Zn-alloyed rock-salt CaO containing 4 Zn in place of Ca per 16 formula units (single SQS, relaxed to zero stress) was studied in r2SCAN+rVV10 (remark: not checked against measurements), where its energy relative to 0.75 rock-salt CaO + 0.25 wurtzite ZnO equals 137.0 meV per formula unit.
an O vacancy with added 2 H near the interface of amorphous HfO2 on amorphous SiO2 (2.0 Å into the amorphous HfO2 from interface 1) was studied in HSE06 hybrid DFT (remark: one site in one model; a metastable level; the passivant doesn't stay bonded at the defect; the defect moves or rebonds away from this site; an unsure charge correction; this method missed its lab check), where its transition level above valence band of amorphous HfO2 (+4/+3) equals 4.38 eV and its transition level above valence band of amorphous HfO2 (+3/+2) equals 0.75 eV.
the reaction Al(CH3)3* → Al(CH3)2* + CH3* on Al/Sc-terminated Al3Sc(111) precovered with 8.6 CH3 per nm² (1.16 nm² cell) was studied in optB88-vdW//rev-vdW-DF2 (remark: this method puts whole depositions too far uphill), where its reaction energy (each species adsorbed separately) equals 1.26 eV.
One H2 molecule in amorphous MgAl2O4 (at one cell's bottleneck, in a ring of 4 Al and 4 O atoms, centred 1.66 Å from the nearest atom of the undisturbed glass, closest contact H to O 1.93 Å, at the transition state) was studied in r2SCAN+rVV10 (remark: a learned potential made the glass; bonds of the glass change; a lower path may be missing), where its Bader charge of the molecule equals -0.05 e, its bond length in the molecule equals 0.738 Å, its largest displacement of an atom of the glass equals 0.60 Å and its strain energy of the glass equals 0.53 eV.
the ligand redistribution PtH(CH3)(CO)2(g) + BH3(g) → PtH2(CO)2(g) + BH2CH3(g) was studied in CCSD(T)//ωB97X-D3(BJ) (remark: not checked against measurements; its basis overbinds saddles with such heavy atoms, so the barrier is probably too low), where its activation enthalpy at 298 K (from separated reactants, singlet path) equals -0.7 kJ/mol.
A Ga atom (with a share of the trapped electrons; neighbours O at 1.86, 1.97 and 1.98 Å; nearest metal Ga at 2.51 Å; 1.26 Å from the defect) at an O vacancy (charge 0; the missing O was bonded to 3 Ga; nearest metals Ga at 1.3 Å, Ga at 1.4 Å, Ga at 3.0 Å, Ga at 3.2 Å and Ga at 3.5 Å) in amorphous gallium zinc oxide with an atomic Ga:Zn ratio of 5:1 was studied in LAK on r2SCAN geometries (remark: such values missed their lab check; a learned potential made the glass; includes a lasting rearrangement of the glass), where its quadrupole coupling C_Q of ⁷¹Ga equals 31.0 MHz and its field-gradient asymmetry η equals 0.66.
Within rev-vdW-DF2, SiI adsorbed on Si-terminated Mo3Si(110) with 17.7 × 10¹⁴ atoms/cm² of predeposited Si (1.35 nm² of surface per periodic cell) (remark: this method missed its lab check on clean surfaces; the surface itself rearranges; the search may have missed a lower arrangement of the layer) is found to have a formation energy (against SiH4(g), HI(g) and H2(g)) of -1.53 eV and a change in adsorption energy from the clean surface (positive if weaker) of 0.07 eV.
Within r2SCAN meta-GGA, an O atom (bonded to 3 In and 1 Ga; 3.42 Å from the defect) at an O vacancy (charge +2; the missing O was bonded to 1 Ga and 3 Zn; nearest metals Zn at 2.3 Å, Zn at 2.4 Å, Zn at 2.6 Å, Ga at 3.0 Å and Zn at 3.4 Å) in amorphous InGaZnO_x (In/Ga/Zn molar ratio 2/1/3) (remark: such values missed their lab check; a learned potential made the glass) is found to have a quadrupole coupling C_Q of ¹⁷O of -2.76 MHz and a field-gradient asymmetry η of 0.77.
Within r2SCAN meta-GGA, phosphorus hopping between interstitial positions in PtAl2 (#225) (kick-out geometry at rest (P replaces Pt, which is ejected), at the highest saddle point of 3D diffusion, nearest neighbours 4 Al + 3 Pt, Al host atoms relaxed off their sites) is found to have a shortest P-Al distance of 2.30 Å, a shortest P-Pt distance of 2.36 Å and a distance of P from the nearest ideal Al site (a vacated one) of 1.23 Å.
A nitrogen-on-oxygen substitution next to an indium vacancy (N_O–V_In) in bixbyite In2O3 (#206) (charge +1, spin 1/2, on the In site with 6 O at a mean 2.19 Å, about C1 symmetry, nucleus: In with 6 O at 2.14 to 2.25 Å, 3.0 Å from the atom with the most spin) was studied in r2SCAN on HSE06 geometries (remark: this charge is never the stable one), where its quadrupole coupling eQVzz/h of ¹¹⁵In equals 144 MHz and its net spin on the atom (in its Voronoi cell) equals 0.010 electrons.
Those unreacted O-H bonds that were held in place (7 per cell) around the step O-MoCl4* + AlMe3 → O-MoMeCl3* + AlMe2Cl (earlier: MoCl5 binds at O-H and loses Cl as HCl) on Q³ α-cristobalite SiO2(101) surface (4.9 SiOH nm⁻²) (cell covering 1.6 square nanometres) was studied in finite-field PBEsol (remark: not checked against measurements; each bond is taken as a local mode), where its summed infrared intensity of their stretches (before the step, field normal to the surface) equals 323 km/mol.
A lutetium-on-hafnium substitution next to interstitial copper (Lu_Hf–Cu_i) in m-HfO2 (charge -1, spin 1/2, about C1 symmetry, nucleus: Lu with 7 O at 2.20 to 2.31 Å and 1 Cu at 2.64 Å, part of the defect, 2.64 Å from the atom with the most spin) was studied in HSE06 hybrid DFT (remark: this charge is never the stable one; the isotropic part lacks core polarization), where its principal ¹⁷⁵Lu hyperfine value (smallest in size) equals -1.75 MHz, its principal ¹⁷⁵Lu hyperfine value (middle in size) equals -2.01 MHz and its principal ¹⁷⁵Lu hyperfine value (largest in size) equals -2.76 MHz.
Within optB88-vdW//rev-vdW-DF2, hydrogen-assisted abstraction MoI4* + H* → MoI3* + HI* on Mo(110) precovered with 10.7 H per nm² (1.12 nm² of surface per periodic cell) (remark: the same calculation in rev-vdW-DF2 missed its lab check on clean surfaces' barriers; it may split as it lands; the barrier may be too high, as the path starts above the reactants' lowest state; close to its periodic image, so may depend on the cell's size; only an estimate, as no saddle converged) is found to have an activation barrier from the separately adsorbed reactants of 2.37 eV.
Within PBE0-D3(BJ)//ωB97X-D3(BJ), the gas-phase dissociative ionization e⁻ + GeMe3(NiPr2) → GeMe2(NiPr2) + CH3⁺ + 2 e⁻ (remark: not checked against measurements) is found to have a thermochemical threshold energy at 0 K of 13.15 eV.
Within HSE06-D3(BJ)//r2SCAN+rVV10 with a CCSD(T) cluster correction, the etch step (*C)3Si• + SF4(g) → (*C)3SiF + SF3(g) (the dangling bond taking F from SF4) on 4H-SiC(0001), with one H on each top Si atom (0.98 nm² cell) (remark: this method missed its lab check on barriers; on the hexagonally stacked one of this polytype's two terraces; semilocal DFT tends to lower or remove radicals' barriers) is found to have an activation barrier (from the adsorbed state) of 0.79 eV, a transition-state energy (relative to the separated reactants) of 0.61 eV, a reverse barrier (from the adsorbed products) of 3.50 eV and an overall barrier (largest rise from any state to a later one, desorption included) of 0.79 eV.
A self-supporting film (orientation (0001), thickness 1.19 nm) of Co (#194) (thickness: 6 atomic layers, top-side adsorbate: ordered N at 9.6 atoms/nm², temperature: 300 K, transport direction: [11-20]) was studied in r2SCAN on rescaled PBEsol geometries (remark: not checked against measurements), where its ballistic conductance per width (Fermi level shifted by -0.2 eV) equals 11.9 G₀/nm, its ballistic conductance per width (Fermi level shifted by -0.1 eV) equals 12.5 G₀/nm, its ballistic conductance per width (Fermi level shifted by +0.1 eV) equals 12.4 G₀/nm and its ballistic conductance per width (Fermi level shifted by +0.2 eV) equals 12.8 G₀/nm.